First-principles data

Within PBEsol on HSE06 geometries, interstitial O in β-Ga2O3 (C2/m) (charge -1, spin 1/2, about Ci symmetry) (remark: this charge is never the stable one) is found to have a net spin on all the Ga atoms of -0.02 electrons and a net spin on all the O atoms of 1.02 electrons.